AgRuGa (space group Pmmm) was studied in PBEsol (remark: without LO-TO splitting), where its highest zone-center phonon equals 312 cm⁻¹. Within r2SCAN, GaCu3 (space group Pm-3m) (remark: without LO-TO splitting) is found to have a highest zone-center phonon of 232 cm⁻¹. Within PBEsol, Ti3C2P (space group P63/mmc) (remark: without LO-TO splitting) is found to have a highest zone-center phonon of 653 cm⁻¹. CuZn2GaTe4 (space group I-42m) (+1.6% biaxial strain in the (100) plane, other dimensions held) was studied in PBEsol (remark: without LO-TO splitting), where its highest zone-center phonon equals 191 cm⁻¹.